* tetragonal NbNiSi$_2$ (space group P4/nmm), (100)-oriented surface, d$_{slab}$ = 5.3 Å: PBEsol surface formation energy 2.5 J/m2
* Ni2Zr2Ge3 (space group Cmcm), (110) surface, 7.6 Å film: LDA (remark: doubtful: it includes the strain energy of another functional's geometry) surface formation energy 2.1 J/m2
* orthorhombic MnFe$_6$Al$_5$ (space group Cmmm), (010)-oriented surface, d$_{slab}$ = 6.0 Å: SCAN+rVV10 (remark: doubtful: it includes the strain energy of another functional's geometry) surface formation energy 2.2 J/m2
* tetragonal BaCa$_2$Mg (space group P4mm), (110)-oriented surface, d$_{slab}$ = 11.6 Å: PBEsol surface formation energy 0.5 J/m2